Simulation summary

We ran r²SCAN on Ar migration by the interstitial mechanism in rutile SnO2 [P42/mnm] (path: the lowest for long-range travel along one line, charge 0) (remark: not checked against measurements) and found that its lowest principal value of the migration dipole tensor, P<sub>saddle</sub> − ⟨P<sub>ground</sub>⟩ with the ground state averaged over its orientations (positive when it dilates the lattice) is -0.6 eV, its intermediate principal value of the saddle-point elastic dipole tensor relative to the orientation-averaged ground state (positive = expansive) is 1.1 eV and its largest principal value of the saddle-point elastic dipole tensor relative to the orientationally averaged ground-state dipole tensor (positive for lattice expansion) is 3.9 eV.
We ran r²SCAN on vacancy-mediated fluorine diffusion on the oxygen sublattice in wurtzite BeO (path: the lowest for long-range travel within one plane, charge +1) (remark: a rival form or path lies close; not checked against measurements) and found that its lowest principal value of the migration dipole tensor, P<sub>saddle</sub> − ⟨P<sub>ground</sub>⟩ with the ground state averaged over its orientations (positive when it dilates the lattice) is 2.4 eV, its intermediate principal value of the saddle-point elastic dipole tensor relative to the orientation-averaged ground state (positive = expansive) is 3.4 eV and its largest principal value of the saddle-point elastic dipole tensor relative to the orientationally averaged ground-state dipole tensor (positive for lattice expansion) is 11.8 eV.